DFT results

C-for-Se substitution in a freestanding monolayer of InSe; rev-vdW-DF2 (remark: a lower state was found; such values missed their lab check); transition level above valence band (+2/+1) -0.40 eV; transition level below conduction band (+2/+1) 1.87 eV; transition level relative to the vacuum level (+2/+1) -6.56 eV
In-Zn-O in the amorphous phase (In:Zn at. ratio 1:1), In atom (bonded to 5 O and 1 H; to 6 O without the defect; 2.10 Å from the defect) at an O vacancy holding two H (charge 0; as two H on metals; the missing O was bonded to 2 In and 1 Zn; nearest metals Zn at 1.9 Å, In at 2.0 Å, In at 2.1 Å, In at 3.1 Å and In at 3.4 Å); LAK on r2SCAN geometries (remark: such values missed their lab check, which had only other elements; a learned potential made the glass; includes a lasting rearrangement of the glass; the sign means little, as η is near 1); quadrupole coupling C_Q of ¹¹⁵In -313 MHz